[r2SCAN-D4//ωB97X-D3(BJ)] entrance-channel complex of the gas-phase Al(CH₃O)₂Cl + CH₃OH → Al(CH₃O)₃ + HCl protolysis, S = 0 (remark: not checked against measurements): ΔH_298 with respect to the isolated reactants = -111.8 kJ mol⁻¹
[r2SCAN+rVV10 on rev-vdW-DF2 geometries] adsorbate-free rutile-type TiO₂(110), ordered monolayer of the sulfonic acid C8H18O3S (R-SO3H → RSO3* + H*, R = octyl, H* on a surface anion) (remark: not checked against measurements; sensitive to the slab's thickness; a small difference, which magnifies errors; at one density or more, not every molecule is bonded to the surface; at one density or more, protons moved, so the layer isn't quite the equation's product): differential reaction energy per molecule from 3.49 to 5.23 molecules/nm² (negative = favorable) = -1.4 eV
[DD-PBE0 on HSE06 geometries] h-BN (P63/mmc), Be on B's site next to a vacancy of N, at the measured lattice, charge -1, spin 1/2, about C2v symmetry, nucleus: N with 3 B at 1.44 to 1.45 Å, 3.35 Å from the atom with the most spin, mean of 4 alike: isotropic hyperfine parameter A_iso of ¹⁴N = 1.97 MHz, dipolar hyperfine coupling T of ¹⁴N (A∥ = A_iso + 2T) = 0.45 MHz, quadrupolar coupling constant C_Q for nitrogen-14 = -0.15 MHz, Voronoi atomic spin population ρ = 0.011 electrons
[RPBE] single Zr adatom on bare CoSi2(111), ending in a Si-Co-Si trilayer (remark: the same calculation in r2SCAN+rVV10 missed its lab check on metal adatoms): ΔE_ads from the free atom (negative = exothermic) = -6.883 eV
[RPBE//rev-vdW-DF2] decomposition of SiH₂I₂* to SiH₂I* + I* on Co/Si-terminated CoSi(100) preloaded with 5.1 I/nm², slab cell with a surface area of 1.17 nm² (remark: the layer rearranges into a higher form than its reference, and a lower one may exist; the search may have missed a lower arrangement of the layer; only an estimate, as no saddle converged; it binds differently on the clean surface): ΔE_TS relative to the clean surface (gas-phase reference for both) = 3.99 eV
[DFT-HSE06] Ga vacancy near the interface between Al₂O₃ and Ga-terminated GaAs(001), at 0.1 Å into GaAs off interface 1, the cation-terminated GaAs (001) upper face bordering Al₂O₃, with bonds to 2 As and 3 O (remark: one site in one model; a metastable level; includes a wider rearrangement of the stack; not converged with the cell's size; this method missed its lab check): (-1/-2) charge transition level above the a-Al₂O₃ VBM = 3.63 eV, depth of the (-1/-2) defect level below the conduction band edge of amorphous Al₂O₃ = 1.81 eV, E(-2/-3) − E_V, with E_V of GaAs = 0.56 eV, trap depth below the GaAs conduction band edge, -2/-3 transition = 0.69 eV, (-2/-3) charge transition level above the a-Al₂O₃ VBM = 3.33 eV, depth of the (-2/-3) defect level below the conduction band edge of amorphous Al₂O₃ = 2.11 eV
[DFT-r2SCAN] amorphous Ru46W28N26 (remark: not checked against measurements; a learned potential made the glass): density = 13.04 g/cm³, rough bulk modulus = 260 GPa
[r2SCAN on HSE06 geometries] HfZrO4 (Pc), N on O's site next to W on Hf's site, polar orthorhombic phase, Hf and Zr in alternate (001) planes, charge 0, spin 1/2, on the O site with 2 Hf and 1 Zr at a mean 2.11 Å, about C1 symmetry, nucleus: Zr with 7 O at 2.04 to 2.28 Å, 3.4 Å from the atom with the most spin (remark: not checked against measurements): quadrupolar coupling constant of ⁹¹Zr = -21.2 MHz
[r2SCAN+rVV10] hydroxylated (101) face of α-cristobalite SiO₂ with 4.9 OH nm⁻² present as single silanols, gain peak (mostly the antisymmetric N-C stretch of CH3 bonded to N) in the infrared difference spectrum (after less before, reacting groups only, field normal to the surface, 20 cm-1 line width) of the step O-Mo(NMe2)3* → O-MoH(NMe2)2* + MeN=CH2 (earlier: Mo(NMe2)4 binds at O-H and loses NMe2 as HNMe2), 1.6 nm² per periodic cell (remark: such values missed their lab check in r2SCAN+rVV10; the product may have lower forms): harmonic frequency ω = 1183 cm⁻¹
[DFT-r2SCAN] Ta₂AlC (#194), Mn(Ta) center (remark: not checked against measurements): dissolution energy of Mn with elemental bulk Mn and Ta as reference states = 1.20 eV
[DFT-r2SCAN] amorphous In-Zn oxide (In:Zn = 2:1), O atom (bonded to 2 In and 2 Zn; 3.20 Å from the defect) at an O vacancy holding two H (charge 0; as two H on metals; the missing O was bonded to 4 In; nearest metals In at 2.1 Å, In at 2.3 Å, In at 2.4 Å, In at 2.8 Å and Zn at 3.7 Å) (remark: not checked against measurements; a learned potential made the glass; with the core hole its sign may differ): ΔE_B(O 1s, initial state) with respect to the pristine-film O average = 0.54 eV, initial-state ΔBE(O 1s) vs. the same atom without the defect = -0.09 eV
[DFT-r2SCAN] Ge on Ru's site in amorphous Ru50Zr50, mean over sites (remark: a learned potential made the glass): Ge Bader charge = -0.97 e, V_B(Ge) = 20.0 Å³, Ge magnetic moment = 0 μB, nearest-neighbor distance of Ge = 2.60 angstrom
[LAK on r2SCAN geometries] Ga₂O₃ in the amorphous state, O atom (bonded to 4 Ga at 1.93 to 2.10 Å), pristine, quenched model 7 (remark: such values missed their lab check; a learned potential made the glass): ¹⁷O C_Q = -1.77 MHz
[r2SCAN + T-matrix and Boltzmann transport] elemental silicon-I, Ba(Si) center, 1×10²⁰ defects per cm³ in the +1 charge state, 1 unpaired spin each, Ba displaced from the lattice site, without phonon-carrier scattering (remark: this method missed its lab check on dopants that give free carriers; leaves out scattering by the defect's spin or reorientation; rough, as an atom is too loosely held to be harmonic): κ_lat at 300 K with the defects modeled as pure mass disorder = 70.3 W m⁻¹ K⁻¹, LTC at 300 K with the defect modelled solely by changes in interatomic force constants = 41.6 W m⁻¹ K⁻¹
[B2GP-PLYP-D3(BJ)//ωB97X-D3(BJ)] the gas-phase dissociative electron attachment e⁻ + CrCp(OH) → CrCp + OH⁻ (remark: not checked against measurements): thermodynamic threshold (T = 0 K) = 2.68 eV
[DFT-r2SCAN] RhSi (rhodium monosilicide) (#62), Sb diffusion via vacancies, Si-site species + V_Si pair, cell setting with b < a < c (remark: not checked against measurements; activation energies built on it missed their lab check): energy barrier for migration parallel to [010] = 1.54 eV, upper bound on the barrier to 3D long-range migration, E_m = 2.89 eV, highest saddle-point energy for solute jumps, relative to the most stable solute–vacancy pair = 1.54 eV
[DFT-r2SCAN] interstitial Co solute atom in hydrogenated amorphous silicon carbonitride SiCN:H (21% H), q = +2, E_F = E_g/2 above the VBM, average of the lowest-energy sites of all cells (remark: not checked against measurements; the glass is a bond-switching model; the guest binds to a flaw of the glass in some cells; the glass settled further in some cells): solution energy with bulk cobalt as the reference state = 2.40 eV, E_sol vs. isolated Co atom = -2.23 eV
[DFT-r2SCAN] wurtzite gallium(III) nitride, (Fe(Ga)–Li(Ga)) defect complex, charge -2, Cs symmetry, local vibrational mode: the 4th highest of 9, in a phonon gap: mode kinetic energy fraction on the defect Li = 0.47, fraction of the mode's kinetic energy on an N atom 2.02 Å from the defect's Li (larger fraction of 2 such atoms) = 0.29, mode kinetic energy fraction on N at 2.02 Å from the defect Li atom (lower value of 2 such neighbors) = 0.08, normalized kinetic energy distribution (KED) weight in the mode for a neighboring N atom 2.03 Å away from the defect's Li = 0.03, angle between the c axis and the displacement of the defect Li atom = 47 °
[DD-RSH-CAM] ZnInGaO₄ (IGZO) (#160), Auᵢ center (remark: a further charge may be stable; a lower state may be missing; this method missed its lab check): lowest stable charge state = 0.00 e
[rev-vdW-DF2 with spin-orbit coupling] bilayer of GaSe-type GaInSe2 (Se-Ga-In-Se from the bottom) on GaSe-type GaInSe2 (Se-In-Ga-Se from the bottom) in AbbA BccB stacking, stacking written from the bottom layer up, anion sites capitalized (remark: not checked against measurements): theoretical band gap = 0.9 eV
[r2SCAN ΔSCF on r2SCAN+rVV10 geometries] bare Cu₂O (111) substrate, C atom (in C8H21N2Si; bonded to 3 H and C; one of 5 alike) of reacted SiH2(NHtBu)2 (split into C8H21N2Si (on Cu and O) and OH (with O from the slab, with no bond to the surface)), adsorbed at an areal density of 0.81/nm² (remark: not checked against measurements; another termination may be more stable; the surface is metastable, as it has a lower form; includes a rearrangement of the slab; other products may be lower): core-level C 1s binding-energy shift (relative to C bonded to 3 H and C in gaseous SiH2(NHtBu)2) = -0.40 eV, initial-state part of the C 1s shift (relative to C bonded to 3 H and C in gaseous SiH2(NHtBu)2) = 1.35 eV, final-state (screening) part of the C 1s shift (relative to C bonded to 3 H and C in gaseous SiH2(NHtBu)2) = -1.75 eV
[DFT-PBEsol] Ru(0001), with a quarter layer of O in hcp hollows (2×2), band of the skeletal bend at CH bonded to two C and Ru (mixed with the antisymmetric Ru-C stretch of CH bonded to two C and Ru; 3 modes per cell) at the reacting site after the step RuCp2 → C10H9Ru* + H* (RuCp2 dissociates at a C-H bond of a ring), 1.0 nm² per periodic cell (remark: not checked against measurements; the product may have lower forms): IR band intensity per simulation cell (electric field along the surface normal) = 0.3 km/mol
[HSE06//r2SCAN+rVV10] initially bare InP(110), after adsorbing 4.1 I per nm², 1.47 nm² cell (remark: a rebuilt layer, which a real surface needn't reach; r2SCAN+rVV10 missed its lab check on level shifts): HOMO level of the slab's upper half relative to vacuum = -5.99 eV, lowest empty level of the top half of the slab, measured from vacuum = -4.66 eV
[DFT-r2SCAN] amorphous GaZnO_x (Ga/Zn = 1/2), Zn atom (bonded to 4 O; 2.44 Å from the defect) at interstitial H (charge +1; as a hydroxyl; nearest metals Zn at 2.4 Å, Zn at 2.5 Å, Ga at 2.6 Å, Zn at 2.7 Å and Ga at 3.4 Å) (remark: not checked against measurements; a learned potential made the glass; includes a lasting rearrangement of the glass; without the cell's charged background, about 0.2 eV higher per unit of positive charge; with the core hole its sign may differ): ΔE_B(Zn 1s, initial state) with respect to the pristine-film Zn average = 0.03 eV, initial-state ΔBE(Zn 1s) vs. the same atom without the defect = 0.25 eV